Simulation summary

| crystal | space group | system | method | remark | result |
|---|---|---|---|---|---|
| α-stannous oxide | - | dilute Y replacing Sn | r2SCAN+rVV10 | - | solution enthalpy at the solid solubility limit 2.29 eV; ΔV -4.9 Å³ per solute atom; strongest impurity–vacancy binding energy (vacancy on a neighbouring site) 0.65 eV |
| Zn2SnGeN4 | Pmn21 | (010) facet, Zn2N2 termination above SnGeN | r²SCAN | - | E_surf 1.12 J/m² |
| TaAgAu | P4/nmm | (100) facet, half a layer of TaAgAu termination above TaAgAu | r²SCAN | - | work function φ 4.38 eV |
| CaZnO2 | Pna21 | O self-interstitial, in the growth that favours it most | r2SCAN with HSE06 band edges | - | formation energy (EF = Eg/2) 2.08 eV |
| Na3YBr6 | P21/c | (10-1) surface, ending in Br over Br, Br and Na | r2SCAN+rVV10 | - | calculated surface bandgap Eg 4.15 eV |
| BaNdInO4 | P21/c | (10-1) facet, O termination above O and BaInO, from the bulk band edges | r²SCAN | 4f levels left out | E_vac − E_VBM 5.52 eV |
| potassium tellurite | P-3 | interstitial H atom | r2SCAN with HSE06 band edges | - | zero-phonon line for hole capture in charge state 0 2.40 eV; dFC (hole capture, initial charge state 0) 1.49 eV; ⟨ħω⟩ (h⁺ capture, initial q = 0) 54 meV; classical activation barrier to radiationless hole capture at a centre of charge 0 0.14 eV; emission maximum assuming radiative hole capture by a center of charge 0 0.91 eV; PL band width W(300 K) for hole capture by the 0 state 0.76 eV |
| Sc0.25Cr0.75N | Fm-3m | random-alloy phase | r²SCAN | - | mixing enthalpy ΔH_mix 19.2 meV per atom; alloy interaction parameter 0.205 eV per shared site; density 5.63 g/cm^3; (V − V_Vegard)/V_Vegard 0.1 % |
| La2O3 | P-3m1 | S migration by the interstitial mechanism, hexagonal, charge -2 | r²SCAN | In r2SCAN a form with the displaced host atom further from the guest, or the host further rearranged, lies up to 1.2 eV below the lowest compact form; The lowest form's or the saddle's largest moves, in the smaller cell and then in HSE06, add up to over 0.8 Å, so HSE06's value is less sure | ΔEm for migration in the (0 0 1) plane 1.03 eV |
| V4C3 | Cmmm | (110) facet, half a layer of C termination above 2 V | r²SCAN | - | mean in-plane tensile surface stress 0.3 N/m |
| SrPd2Bi2 | P4/nmm | (100) facet, SrPd2Bi2 termination above SrPd2Bi2 | r2SCAN+rVV10 | - | mean in-plane tensile surface stress 1.6 N/m |
| Fe4Pt | I4/m | dilute Si dopant | r²SCAN | it replaces Fe; with a chemical potential of -0.06 eV for the replaced atom | heat of solution ΔH_sol from the pure element -0.34 eV |
| Mg2CdTe3 | Cc | (33-1) facet, Mg2CdTe3 termination above Mg2CdTe3 | r2SCAN+rVV10 | - | average surface energy of the two slab faces 0.44 J/m²; average tensile surface stress (τ11 + τ22)/2 0.2 N/m |
| Mg2CoCr3S8 | R-3m | (01-12) facet, half a layer of Cr termination above 2 S | r²SCAN | - | shift of the outer Cr atoms toward the vacuum, relative to the slab midplane -0.68 Å |
| cubic BaNbO3 | - | (111) facet, Nb termination above BaO3 | r²SCAN | - | work function φ 4.01 eV |
| hcp ruthenium metal | P63/mmc | migration of the Pd(Ru)–V(Ru) pair | r²SCAN | - | 3D migration barrier 2.43 eV; Q (diffusion) 5.03 eV; formation energy of a vacancy 2.89 eV; solute-vacancy binding energy (positive when binding is favorable) 0.29 eV |
| enargite-type copper selenophosphate | - | (100) facet, Cu2Se2 termination above CuPSe2 | r²SCAN | - | work function φ 5.58 eV |
| cubic Y2O3 | Ia-3 | Al on Y's site next to Si on Y's site | HSE06 | - | transition level ε(+2/+1) measured from the VBM 1.00 eV; transition level ε(+2/+1) measured down from the CBM 4.65 eV; transition level ε(+1/-1) measured from the VBM 4.77 eV; transition level ε(+1/-1) measured down from the CBM 0.89 eV |
| Rb2TbScTe4 | P2/m | N replacing Te, site 2m at 0.24 0 0.7 | HSE06 | 4f levels left out | transition level ε(0/-1) measured from the VBM 0.04 eV; transition level ε(0/-1) measured down from the CBM 1.68 eV |
| Mn2SnS4 | Cmmm | (110) surface, ending in half a plane of MnSn over 2 S | r²SCAN | - | E_surf 0.82 J/m² |
| Sr4MoO6 | C2/c | (001) facet, O termination above 2 Sr, from the bulk band edges | r2SCAN+U | - | E_vac − E_CBM 0.68 eV |
| ZnGaON | Pmc21 | (010) surface, ending in O over Ga | r²SCAN | - | occupied surface-state energy referenced to the valence band top 0.16 eV; mean in-plane tensile surface stress -1.6 N/m |
| LiGaW2O8 | P2/c | interstitial H atom | HSE06 | further charges may be stable | transition level ε(+1/0) measured from the VBM 3.95 eV; transition level ε(+1/0) measured down from the CBM 0.73 eV |
| Al2O3 | Pbcn | Mg on Al's site | r2SCAN with HSE06 band edges | further charges may be stable | PL FWHM (300 K, electron capture, initial charge 0) 0.85 eV |